Simulation summary

AgCuZrTe3 in C2/m
functional: r2SCAN+rVV10
density: 6.73 g/cc
E_compound − E_competing phases: -6 meV atom⁻¹
cohesive energy per atom: 4.05 eV atom⁻¹